- clean Ru(0001) surface, reaction HfCp2Cl2 → C10H9Cl2Hf* + H* (by C-H scission; HfCp2Cl2 = dichlorobis(cyclopentadienyl)hafnium) at a full inhibitor layer of (dimethylamino)trimethylsilane (bound by SiMe3(NMe2) → SiC5H14N* + ½ H2; 1.9 per nm²), surface cell area 1.57 nm²: r²SCAN+rVV10 (remark: an unconfirmed saddle; the inhibitors move aside, over an unknown barrier) d(C–H) of the reacting pair at the TS 1.53 Å, d(H–Ru) of the reacting pair at the TS 1.66 Å, d(C–Ru) of the reacting pair at the TS 2.06 Å